crystal & symmetry & system & theory & remark & result \\
\hline
protonolysis reaction TiF4 + HN(CH3)2 → Ti(N(CH3)2)F3 + HF in the gas phase & - & - & PW6B95-D3(BJ)//ωB97X-D3(BJ) & the same calculation in ωB97M-V missed its lab check on transition metals' reaction enthalpies & Δ_rH(298 K) 66.4 kJ/mol \\
(10-14) twin interface in TaN (WC type) & - & - & DFT-r2SCAN & a lower structure may exist & largest interstitial site radius, taken to the nearest atomic centre rather than the atom's surface 2.05 Å \\
bare Mo(110) & - & reaction C3H7Si* → C3H7* + Si* at a full inhibitor layer of trichloro(propyl)silane (bound by Si(nPr)Cl3 → SiC3H7* + 3 Cl*; 2.0 per nm²), 1.54 nm² cell & r2SCAN+rVV10 & other bonds change too & Bader charge of the reacting Mo atom at the transition state 0.20 e; Bader charge of the reacting Si atom at the transition state -0.02 e; Bader charge of the reacting C atom at the transition state -0.45 e \\
HCl-treated Al2O3(0001) (alpha phase, bare before treatment, 2.9 molecules adsorbed per nm²) & - & reaction HCl(g) → HCl(surface, split or whole), 1.37 nm² cell & rev-vdW-DF2//r2SCAN+rVV10 & not checked against measurements & average ΔE of reaction over the coverage range from zero to the present coverage -2.02 eV; mean ΔE_rxn from 0.7 nm⁻² up to this coverage -2.00 eV \\
amorphous InGaZnO4 (cooled at 3 K/ps) & - & O atom (bonded to 1 In, 2 Ga and 1 Zn at 1.90 to 2.39 Å), defect-free, quenched sample 8 & HSE06 on r2SCAN geometries & such values missed their lab check; a learned potential made the glass & ¹⁷O C_Q -2.10 MHz \\
diamond cubic Si & Fd-3m & C on Si's site next to interstitial H, charge -1, C3v symmetry, local vibrational mode: the 2nd highest of 4, a bend or wag of H across its bond to C, 2-fold degenerate & HSE06 at r2SCAN's lattice & - & ω_harm (64-site cell, 1 k-point) 1026 1/cm \\
Nb on the W sublattice in 2D Janus WSSe (2H, free-standing monolayer) & - & - & DFT-HSE06 & depends on the cell's size; such values missed their lab check & transition level ε(0/+1) measured from the VBM -0.22 eV; transition level ε(0/+1) measured down from the CBM 2.46 eV; charge-state transition energy E(+1/0) on the absolute vacuum scale -6.04 eV \\
clean W(110) surface & - & WCl5 adsorbed on a full inhibitor layer of butanethiol (bound by BuSH → C4H9* + S* + ½ H2; 2.7 per nm²), less one molecule per cell,, 1.48 nm² cell, gas at 10 Pa & transition-state theory on rev-vdW-DF2//r2SCAN+rVV10 & not checked against measurements; with estimated vibrations & common logarithm of the fraction of sites occupied by the intact molecule at equilibrium at 400 °C, disregarding reactions 0.0 \\